clean (001) face of HfO2 in the monoclinic phase, surface O atom (bonded to 2 Hf, and to C of the adsorbate; 0.2 Å above the adsorbate-free surface's top heavy atom; one of 2 alike) beside intact adsorbed CoCp(CO)2, surface coverage 0.95 nm⁻² by PBEsol ΔSCF on r2SCAN+rVV10 geometries (remark: its lab check passed, but had no case like this; the surface is metastable, as it has a lower form; a bond of the surface opens; less sure, as electrons probably drifted into a level that the hole pulls down) -> O 1s core ionization energy (relative to the vacuum level of the surface with no adsorbate, calibrated using one experimental peak) 537.44 eV, ΔBE(O 1s) vs. the substrate peak 1.26 eV
clean wz-ZnO(10-10) surface, O atom (bonded to C, and to Zn of the surface) of intact adsorbed HCOOH, surface coverage 0.75 nm⁻² by r2SCAN ΔSCF on r2SCAN+rVV10 geometries (remark: at best metastable, as a reacted form is lower) -> O 1s core ionization energy (relative to the vacuum level of the surface with no adsorbate, calibrated using one experimental peak) 536.10 eV, ΔBE(O 1s) vs. the substrate peak 0.63 eV, O 1s core-level shift excluding final-state screening, relative to the same line of the substrate -0.57 eV, O 1s final-state shift vs. the substrate line 1.20 eV
hydroxylated α-Al2O3(1-102) surface with 4.1 terminal and 4.1 bridging OH groups per nm², surface O atom (bonded to 2 Al, and to C of the adsorbate; 1.3 Å below the adsorbate-free surface's top heavy atom) beside intact adsorbed acetic acid, surface coverage 0.82 nm⁻² by r2SCAN ΔSCF on r2SCAN+rVV10 geometries (remark: a bond of the surface opens) -> O 1s core ionization energy (relative to the vacuum level of the surface with no adsorbate, calibrated using one experimental peak) 536.74 eV, ΔBE(O 1s) vs. the substrate peak 0.92 eV, O 1s core-level shift excluding final-state screening, relative to the same line of the substrate 0.80 eV, O 1s final-state shift vs. the substrate line 0.12 eV
α-quartz SiO2(10-10) with 7.6 vicinal silanols per nm², surface O atom (bonded to Si, and to Si of the adsorbate; accepting an H bond from O; 0.2 Å below the adsorbate-free surface's top heavy atom) beside the adsorbed product of the step O-H* + SiH3(NiPr2) → O-SiH3* + HNiPr2, coverage 0.76 per nm² by r2SCAN ΔSCF on r2SCAN+rVV10 geometries (remark: its lab check passed, but had no case like this; the product may have lower forms) -> O 1s core ionization energy (relative to the vacuum level of the surface with no adsorbate, calibrated using one experimental peak) 538.29 eV, ΔBE(O 1s) vs. the substrate peak 0.18 eV, O 1s core-level shift excluding final-state screening, relative to the same line of the substrate 0.21 eV, O 1s final-state shift vs. the substrate line -0.03 eV